{"formula": "GaGdZn", "sg": "P6₃/mmc", "case": "(101̄0) face, terminated by half a layer of Gd, with ZnGa beneath", "xc": "r2SCAN", "E_vac − E_F [eV]": 2.69}
{"formula": "Co₃Y", "sg": "R3̄m", "case": "(101̄1) face, terminated by half a layer of Y, with Co beneath", "xc": "r2SCAN", "E_vac − E_F [eV]": 2.87}
{"formula": "AlB2-type B₂Cr", "case": "(0001) face, Cr-terminated, with 2 B beneath", "measured": "B2Cr (P6/mmm): work function = 3.36 eV (probably effective work function, thermionic emission)", "xc": "r2SCAN", "E_vac − E_F [eV]": 4.96}
{"formula": "Ho5Sb3", "sg": "P63/mcm", "case": "(10-11) surface, ending in half a plane of Ho over Sb", "xc": "r2SCAN+rVV10", "E_vac − E_F [eV]": 3.19}
{"formula": "NiRhBO5", "sg": "Cc", "case": "(110) surface, ending in O over B, O and NiO", "xc": "r2SCAN", "E_vac − E_F [eV]": 6.88}
{"formula": "Al₈Cu₄Y", "sg": "I4/mmm", "case": "(110) face, terminated by half a layer of YCu₂, with 2 Al beneath", "xc": "r2SCAN", "E_vac − E_F [eV]": 3.56}
{"formula": "CrB-type GeSr", "case": "(010) face, Sr-terminated, with Ge beneath", "xc": "r2SCAN", "E_vac − E_F [eV]": 1.85}
{"formula": "1H-CaAlSi", "sg": "P-6m2", "case": "(10-10) surface, ending in Ca over Si", "xc": "r2SCAN", "E_vac − E_F [eV]": 1.79}